Computed values

(001) α-Sr2VO4 surface, t_film = 12.8 Å
functional: DFT (PBEsol)
work function Φ: 1.9 eV

TiTaS2Te2 (space group #12), freestanding sheet, 2-layer slab
functional: PBE+D3(BJ)
⟨d_NN⟩: 2.548 Å
thickness excluding van der Waals radii: 10.28 Å
mean spacing of neighbouring layers: 6.457 Å

InGa4As2P3 (space group #1)
functional: DFT (PBEsol)
hole effective mass m_h* harmonically averaged over directions: 0.142 m_e
alloy formation enthalpy from the I-4 parent compounds InGa4As5 and InGa4P5: 3.106 meV per atom

MgCdSe2 (space group R3m)
functional: DFT (PBEsol)
cell volume per atom: 27 A^3/atom